## aqueous conversion of [Cu(NO3)(H2O)3] (tetrahedral, singlet, ligand bound by 1 O) to [Cu(NO3)(H2O)] (linear, singlet, ligand bound by 1 O), balanced by liquid water; ligand, in any protonation state: nitrate
r²SCAN-D4/SMD//B3LYP-D4 with no outer waters results
remark: not checked against measurements
standard-state Gibbs free energy change (25 °C): -7.1 kJ/mol

## O-covered NiAl(110) at a coverage of 17.3 O atoms/nm², starting from the clean surface, removal of one surface atom as NiO(g), periodic surface cell, 0.92 nm² in area
RPBE//r²SCAN+rVV10 results
remark: not checked against measurements; a rebuilt layer, which a real surface needn't reach; an upper bound; r2SCAN+rVV10's magnetism here may be an artefact
removal energy of the most easily removed site found, with surface species providing any ligands: 5.65 eV

## clean TiN(100) surface, reaction Ru(EtCp)2 → C14H17Ru* + H* (by C-H scission, on the surface's metal atoms; Ru(EtCp)2 = bis(ethylcyclopentadienyl)ruthenium) at a full inhibitor layer of butyltrihydroxysilane (bound by Si(nBu)(OH)3 → SiC4H11O3* + ½ H2; 5.6 per nm²), 1.78 nm² of surface per supercell
rev-vdW-DF2//r²SCAN+rVV10 results
remark: not checked against measurements; a surface atom is drawn up, over an unknown barrier; from a constrained structure, not a true saddle; its electronic state is in doubt
surface reaction barrier starting from the adsorbed state: 9.02 eV

## cubic molybdenum (Im-3m), one boron atom captured by a single vacancy, equilibrated vacancies, P_B2H6 = P_H2 = 1 bar, provided no compound phase forms
PBEsol on rescaled r²SCAN geometries results
remark: not checked against measurements
base-10 logarithm of the solid solubility of boron at 100 °C in atoms per matrix atom: -16.3
base-10 logarithm of the solid solubility of boron at 400 °C in atoms per matrix atom: -5.9

## NH2⁺ + MoO2(NH2) + 2e⁻ fragmentation channel of gas-phase MoO2(NH2)2 under electron impact
r²SCAN-D4//ωB97X-D3(BJ) results
remark: not checked against measurements
0 K thermochemical limit for the reaction: 14.83 eV

## rearranged configuration of clean monoclinic HfO2(001) after HCl adsorption at 2.8 molecules/nm², removal of one surface atom as H2O(g), periodic surface cell, 1.05 nm² in area
rev-vdW-DF2//r²SCAN+rVV10 results
remark: not checked against measurements; an upper bound
removal energy of the most easily removed site found, with surface species providing any ligands: 1.77 eV

## the gas-phase abstraction TaI5 + SiH3 → TaI4 + SiH3I
PBE0-D3(BJ)//ωB97X-D3(BJ) results
remark: the same calculation in ωB97M-V missed its lab check on transition metals' reaction enthalpies; strong spin-orbit coupling is left out
enthalpy of reaction at 298 K: -125.0 kJ/mol

## amorphous InGaZnO4 (cooled at 270 K/ps), O atom (bonded to 1 In, 1 Ga and 1 Zn; 2.28 Å from the defect) at an O vacancy holding two H (charge +2; as one H on metal and a hydroxyl; the missing O was bonded to 2 Ga and 1 Zn; nearest metals Ga at 1.8 Å, Zn at 1.9 Å, Ga at 2.4 Å, In at 2.8 Å and Zn at 3.6 Å)
HSE06 on r²SCAN geometries results
remark: such values missed their lab check; a learned potential made the glass; includes a lasting rearrangement of the glass
NQCC C_Q for ¹⁷O: -4.91 MHz

## tetragonal (P42/nmc) ZrO2 with Mn on 6.25% of the cation sites and compensating vacancies on 3.12% of the O sites, stress-free, one quasi-random Zr30Mn2O62 cell
r²SCAN+rVV10 results
Mn effective coordination number: 5.2
d_mean(Mn), bond length: 2.142 Å
Zr effective coordination number: 6.7
d_mean(Zr), bond length: 2.153 Å
O effective coordination number: 3.4
d_mean(O), bond length: 2.153 Å

## tetragonal copper dialuminide (I4/mcm), V_Al–F complex, 2 Al in the F coordination shell, counting Al vacancy formation relative to pure Al, F supplied by HF with loss of H2
RPBE on rescaled r²SCAN geometries results
remark: not checked against measurements
heat of solution without zero-point correction: 0.71 eV
dissolution energy with r2SCAN zero-point correction: 0.65 eV

## amorphous In-Ga oxide (In:Ga = 2:1), O atom (of a hydroxyl; neighbours In at 2.20 Å (which has 5 O), In at 2.23 Å (6 O), In at 2.25 Å (6 O); H at 1.012 Å; 1.01 Å from the defect) at an O vacancy holding two H (charge +2; as one H on metal and a hydroxyl; the missing O was bonded to 4 In; nearest metals In at 2.1 Å, In at 2.2 Å, In at 2.3 Å, In at 2.6 Å and In at 3.6 Å)
r2SCAN results
remark: not checked against measurements; a learned potential made the glass; without the cell's charged background, about 0.2 eV higher per unit of positive charge; with the core hole its sign may differ
initial-state contribution to the O 1s binding energy shift from the average over O atoms in the defect-free film: 0.93 eV
defect-induced initial-state shift in the O 1s binding energy of the same atom: 1.74 eV

## the gas-phase ligand exchange Cu(Me-amd) + SiH3N(CH3)2 → Cu(N(CH3)2) + SiH3N(C(CH3)(NCH3))(CH3), Me-amd: N,N'-dimethylacetamidinate
transition-state theory with Eckart tunneling on PW6B95-D3(BJ)//ωB97X-D3(BJ) results
remark: not checked against measurements; in ωB97M-V at 300 °C it's limited by the products' separation, so only an upper bound; overstated, as the saddle lies below the reactants
log₁₀ of the rate coefficient in cm³ molecule⁻¹ s⁻¹ at 100 °C in the high-pressure limit: -19.7
log₁₀ of the rate coefficient in cm³ molecule⁻¹ s⁻¹ at 200 °C in the high-pressure limit: -17.6
log₁₀ of the rate coefficient in cm³ molecule⁻¹ s⁻¹ at 300 °C in the high-pressure limit: -16.2
log₁₀ of the rate coefficient in cm³ molecule⁻¹ s⁻¹ at 400 °C in the high-pressure limit: -15.3